First-principles data

RPBE//rev-vdW-DF2 predicts that MoOF$_4$ adsorbed on Mo(110) with a precoverage of 7.1 CH$_3$ nm⁻² (slab area 1.12 × 10⁻¹⁴ cm² per cell) (remark: the same calculation in rev-vdW-DF2 missed its lab check on clean surfaces; the layer rearranges into a higher form than its reference, and a lower one may exist; it may split as it lands) has a change in adsorption energy from the clean surface (positive if weaker) of 2.62 eV. optB88-vdW//rev-vdW-DF2 gives SiH$_2$I$_2$ adsorbed on a Co/Si-terminated CoSi(100) slab already carrying 3.2 Me-amd per nm² (1.56 nm² cell, Me-amd: N,N'-dimethylacetamidinate) (remark: the same calculation in rev-vdW-DF2 missed its lab check on clean surfaces; it may split as it lands; an adsorbate has partly split; an adsorbed state may be short-lived; the layer has a lower arrangement that the search missed; the clean surface's cell may differ in width; it binds differently on the clean surface) a change in adsorption energy from the clean surface (positive if weaker) of 1.62 eV. optB88-vdW//rev-vdW-DF2 gives RhCl(CO)2 adsorbed on Rh(211) precovered with 11.2 H per nm² (1.07 nm² cell) (remark: the same calculation in rev-vdW-DF2 missed its lab check on clean surfaces; an adsorbed state may be short-lived; it may split as it lands) a change in adsorption energy from the clean surface (positive if weaker) of 0.59 eV. r2SCAN+rVV10//rev-vdW-DF2 gives COOH adsorbed on Ir(211) precovered with 1.6 (MeCp) per nm² (1.82 nm² cell) (remark: the same calculation in rev-vdW-DF2 missed its lab check on clean surfaces; the clean surface's cell may differ in width) a change in adsorption energy from the clean surface (positive if weaker) of -0.01 eV.